Simulation summary

Formula	Symmetry	Case	Theory	Surface energy per unit area [J/m^2]
RuCoCuAl₃	Amm2	(010) facet, t_film = 6.2 Å	PBE	1.74
GeSi₂N₄	P2₁/m	(010) facet, t_film = 7.4 Å	PET-MAD-S 1.6+D3(BJ) (machine-learned potential)	2.96